Calculated properties

## wurtzite AlN co-doped with Mg (4.17% of cation sites) and Zr (4.17% of cation sites), stress-free, one quasi-random Al44Mg2Zr2N48 cell, single domain
r2SCAN results
remark: not checked against measurements
piezoelectric stress constant e33: 1.66 C m⁻²
piezoelectric stress constant e31: -0.61 C m⁻²
piezoelectric stress constant e15: -0.31 C m⁻²
effective thin-film piezoelectric coefficient e31,f: -1.15 C m⁻²

## fcc Ir in Fm-3m, Rh on Ir's site
r2SCAN results
remark: the same calculation in PBEsol missed its lab check
relaxation volume ΔV_rel: -0.5 Å3
strain derivative of the formation energy under tensile biaxial strain in the (111) plane: 18 meV/%
dE_f/dε (uniaxial stress ∥ [100], tensile ε > 0): 5 meV/%

## amorphous In-Ga-Zn oxide (In:Ga:Zn = 2:2:1), O atom (bonded to 3 In at 2.05 to 2.14 Å), defect-free, quenched sample 2
LAK on r2SCAN geometries results
remark: such values missed their lab check; a learned potential made the glass
oxygen-17 quadrupolar coupling C_Q: 3.06 MHz

## gaseous As2H4, name: diarsane
ωB97X-D3(BJ) results
As–H bond length: 1.518 Å
As–As distance: 2.422 Å

## gaseous SbCl2I, name: dichloroiodoantimony
B2GP-PLYP-D3(BJ)//ωB97X-D3(BJ) results
remark: not checked against measurements
IE_v: 9.73 eV
adiabatic ionization energy: 9.56 eV
adiabatic electron affinity: 2.00 eV

## gaseous Mo(CO)(CNMe)⁺, sextet, cation of: carbonyl(methyl isocyanide)molybdenum
ωB97X-D3(BJ) results
vibrational zero-point energy: 1.494 eV

## Sc segregated at the Σ9 (114)[1-10] symmetric tilt grain boundary in bcc Mo, one solute atom per 0.84 nm²
r2SCAN results
remark: only its sign was checked against measurements
Rice-Wang change in work of separation per solute atom, solute at its most stable site on either fracture surface (negative if embrittling): -0.15 eV
Δ(2γ_int), solute at its most stable site on either fracture surface: -0.03 J m-2

## bare (110) face of RuAl, surface Ru atom (bonded to 6 Al and 4 Ru, and to Cl of the adsorbate; 0.1 Å above the adsorbate-free surface's top heavy atom; one of 3 alike) beside reacted GeCl4 (split into ClGe (on Ru) and 3 × Cl (on Al and Ru)), coverage 1.00 per nm²
RPBE ΔSCF on r2SCAN+rVV10 geometries results
remark: its lab check passed, but had no case like this; other products may be lower
ruthenium 3d5/2 core-electron binding energy shift (ΔCEBE) from the same level in the substrate: 0.01 eV

## a free-standing (110) film of 6 cation layers cut from tetragonal (P42/nmc) Hf0.5Zr0.5O2, indexed on a 3.6 × 3.6 × 5.2 Å cell, Hf and Zr in alternate planes, with 2 HCl taken up on each face per 26 Å² cell
PBEsol on r2SCAN+rVV10 geometries results
remark: not checked against measurements; it may have no barrier to the lower form; only metastable
surface formation energy (mean of both faces, relative to the crystal and free HCl at 0 K): -0.03 J m-2
excess energy over the bulk monoclinic (P21/c) polymorph and free HCl molecules at 0 K: 99.2 meV per cation
ΔE_ads per HCl vs. the bare slab (exothermic if negative): -1.547 eV

## CHCOH adsorbate on Ru(10-15)
r2SCAN+rVV10//rev-vdW-DF2 results
remark: the same calculation in rev-vdW-DF2 missed its lab check on binding energies
harmonic ΔG_ads at 200 °C, 10 Pa: -2.86 eV
harmonic ΔG_ads at 300 °C, 10 Pa: -2.58 eV
harmonic ΔG_ads at 400 °C, 10 Pa: -2.30 eV

## hydroxylated m-ZrO2(-111) at a bridging OH coverage of 4.5 nm⁻², O atom (in C4H13N2OZr; bonded to H and Zr, and to Zr of the surface) of the adsorbed product of the step O-Zr(NMe2)3* + H2O → O-Zr(NMe2)2(OH)* + HNMe2 (earlier: Zr(NMe2)4 binds at O-H and loses NMe2 as HNMe2), coverage 0.75 per nm²
HSE06 ΔSCF on r2SCAN+rVV10 geometries results
remark: not checked against measurements; the product may have lower forms
O 1s XPS peak shift in binding energy, referenced to O with 2 bonded H neighbours in H2O vapour: -3.18 eV

## gas-phase dissociation MoF5(NHMe) → MoF4(NHMe) + F
B2GP-PLYP-D3(BJ)//ωB97X-D3(BJ) results
remark: not checked against measurements
0 K bond dissociation energy: 3.38 eV

## amorphous In-Ga-Zn oxide (In:Ga:Zn = 3:1:2), O atom (bonded to 3 In; 2.08 Å from the defect) at interstitial H (charge -1; as a hydroxyl; nearest metals Zn at 2.3 Å, In at 2.4 Å, In at 2.7 Å, In at 2.8 Å and In at 3.0 Å)
r2SCAN results
remark: not checked against measurements; a learned potential made the glass; metals trap two of the electrons, and in HSE06 such forms are almost never as stable as charge +1; includes a lasting rearrangement of the glass; without the cell's charged background, about 0.2 eV higher per unit of positive charge; with the core hole its sign may differ
O 1s BE shift (initial state only) vs. mean O BE of the defect-free film: -0.10 eV
O 1s BE shift (initial state only, same atom, defective minus pristine): 0.34 eV

## an isolated pair of neutral N and Sr atoms, lowest electronic state found, head-on collision, by centre-of-mass energy
scalar-relativistic CCSD(T) results
remark: not checked against measurements
closest-approach distance at 3000 eV: 0.2634 Å

## amorphous HfO2 with 6.7 OH per nm², reaction Ru(tmm)(CO)3 → Ru(tmm)(CO)2* + CO (Ru(tmm)(CO)3 = tricarbonyl(trimethylenemethane)ruthenium), 1.19 nm² cell, gas at 10 Pa
transition-state theory on HSE06-D3(BJ)//r2SCAN+rVV10 results
remark: not checked against measurements; one patch of a glass that a learned potential made; with estimated vibrations
Ea for desorption of the gaseous product (Arrhenius, 250 °C): 0.28 eV
decadic logarithm of the rate constant for release of the gaseous product from the surface in s⁻¹ at 250 °C: 11.2

## supported Mo_2 cluster on surface-fluorinated α-Al2O3(0001) carrying 15.3 bridge-bonded F atoms/nm², lowest form found, unreacted with the surface
PBEsol results
remark: the same calculation in r2SCAN+rVV10 missed its lab check
binding energy per atom relative to isolated adatoms (positive = bound): 2.33 eV
reaction energy for cluster(N) → cluster(N−1) + isolated adatom, all adsorbed: 4.65 eV
formation energy per atom with respect to bulk metal: 4.78 eV
per-atom atomization energy of the supported cluster, to free atoms and the bare surface: 2.33 eV

## fragmentation of gaseous NiPr2 into CH3CHNCH(CH3)2 and CH3⁻ upon electron capture, parent molecule: diisopropylaminyl radical
CCSD(T)//ωB97X-D3(BJ) results
remark: not checked against measurements
thermochemical threshold Eth(0 K): 0.69 eV

## interstitial F at the coincidence interface of C54 TiSi2(001) with Ti-terminated TiN(111), one solute atom per 1.38 nm², matched at 7:19 surface cells, rotated by 4.2°, TiN strained by -3.1% and -3.6%, with a the shortest axis and c the longest
r2SCAN results
remark: not checked against measurements; an idealized interface, with no sites tried inside the TiN; may not be fully relaxed; the host has moments that may be an artifact; the interface was relaxed in a higher electronic state; the conductor would break within itself first
energy to move a solute from an interstitial site in bulk TiSi2 to the TiSi2 fracture surface (negative if bound): -4.66 eV

## amorphous InGaZnO4 (cooled at 270 K/ps), Zn atom (bonded to 4 O at 1.96 to 2.07 Å), defect-free, quenched sample 5
r2SCAN with semicore states results
remark: such values missed their lab check; a learned potential made the glass; the sign means little, as η is near 1
⁶⁷Zn C_Q: 15.5 MHz

## one Sn atom on free-standing monolayer h-BN with a 21.8° tilt boundary of pentagons and heptagons, with B-B bonds, where it lands from above, in a periodic sheet of 96 atoms
r2SCAN+rVV10 results
remark: the cell has a second, opposite boundary
E_HOMO − E_vac (atom side): -3.90 eV
LUMO level, with the atom-side vacuum level as zero: -2.56 eV

## Hf2Si2O5N2 (amorphous), reaction Hf-O + H2O → Hf-OH + H-O of one molecule with one Hf-O bond, at one 1.96 Å bond picked for a low product, with the attacked Hf bonded to 6 O, and the leaving O to 2 Hf at an angle of 147° to the bond
r2SCAN+rVV10 results
remark: a learned potential made the glass; other bonds change too; the attacked bond doesn't fully break
ZPE correction to the TS energy (relative to the gas-phase molecule and the empty glass): 0.00 eV
zero-point energy correction to the reaction energy (relative to the free gas and the empty glass): 0.09 eV

## amorphous Si3N4 slab bearing 4.3 NH2 and 4.3 NH per square nanometer of surface, etch step (*N)3Si(NH2) + HF(g) → (*N)2SiF(NH2) + *NH (HF breaking the Si-N back bond), at the Si that starts bonded to N at 1.72, N at 1.75, N at 1.77 and N at 1.77 Å, whose 1.77 Å bond breaks, 1.16 nm² cell
HSE06-D3(BJ)//r2SCAN+rVV10 results
remark: r2SCAN+rVV10 missed its lab check on barriers; a higher saddle may lie on the way; its edge-sharing tetrahedra may be unusually reactive; one patch of a glass that a learned potential made; one site of one small amorphous model; the saddle covers only a later part of the step; the surface is metastable, as it has a lower form
activation barrier relative to the adsorbed reactants: 1.99 eV
energy of the transition state with respect to the infinitely separated reactants: 1.05 eV

## In-Ga-Zn oxide (amorphous, 1:4:1 metal atomic ratio), O atom (bonded to 2 In and 2 Ga at 1.89 to 2.25 Å), defect-free, quenched sample 2
LAK on r2SCAN geometries results
remark: such values missed their lab check; a learned potential made the glass
oxygen-17 quadrupolar coupling C_Q: 1.65 MHz

## B4 ZnO, Ni on the Zn site (NiZn), charge +1, 3 unpaired electrons
r2SCAN results
on-site spring constant k_min of nickel in the most compliant direction: 15.8 eV/Å²
middle eigenvalue of the on-site force-constant matrix of Ni: 16.8 eV/Å²
on-site spring constant k_max of nickel in the direction of greatest stiffness: 16.8 eV/Å²